## bismuth chromium selenide Bi2CrSe4 [C2/m]
r²SCAN+rVV10 results
Bi 6s partial density of states at the Fermi level per eV per Bi atom: 0.007
Bi 6p partial density of states at the Fermi level per eV per Bi atom: 0.11
Cr 3d partial density of states at the Fermi level per eV per Cr atom: 0.43
Se 4p partial density of states at the Fermi level per eV per Se atom: 0.075

## strontium zinc scandium oxide Sr2ZnScO5 [Cmc2_1]
DFT (r2SCAN) results
Sr 4d partial density of states at the Fermi level per eV per Sr atom: 0.042
Zn 3d partial density of states at the Fermi level per eV per Zn atom: 0.25
Sc 3d partial density of states at the Fermi level per eV per Sc atom: 0.039
O 2p partial density of states at the Fermi level per eV per O atom: 0.82

## Cs2K(CO3)2 [C2/m]
DFT (r2SCAN) results
C 2p partial density of states at the Fermi level per eV per C atom: 0.00
O 2p partial density of states at the Fermi level per eV per O atom: 1.44

## TiRh4Zn2Ge [P4/mmm]
DFT (r2SCAN) results
Ti 3d partial density of states at the Fermi level per eV per Ti atom: 0.45
Rh 4d partial density of states at the Fermi level per eV per Rh atom: 0.28
Zn 3d partial density of states at the Fermi level per eV per Zn atom: 0.005
Ge 4s partial density of states at the Fermi level per eV per Ge atom: 0.018
Ge 4p partial density of states at the Fermi level per eV per Ge atom: 0.19

## strontium aluminum silicide Sr3Al2Si2 [Immm]
DFT (r2SCAN) results
Sr 4d partial density of states at the Fermi level per eV per Sr atom: 0.35
Al 3p partial density of states at the Fermi level per eV per Al atom: 0.21
Si 3p partial density of states at the Fermi level per eV per Si atom: 0.13

## Sc-Tl compound ScTl [P4/mmm]
DFT (r2SCAN) results
Sc 3d partial density of states at the Fermi level per eV per Sc atom: 0.88
Tl 6s partial density of states at the Fermi level per eV per Tl atom: 0.031
Tl 6p partial density of states at the Fermi level per eV per Tl atom: 0.21

## AuCu3-type YPd3
DFT (r2SCAN) results
Y 4d partial density of states at the Fermi level per eV per Y atom: 0.35
Pd 4d partial density of states at the Fermi level per eV per Pd atom: 0.13

## calcium gold antimonide Ca6Au5Sb [Immm]
DFT (r2SCAN) results
Ca 3d partial density of states at the Fermi level per eV per Ca atom: 0.41
Au 5d partial density of states at the Fermi level per eV per Au atom: 0.035
Sb 5s partial density of states at the Fermi level per eV per Sb atom: 0.015
Sb 5p partial density of states at the Fermi level per eV per Sb atom: 0.18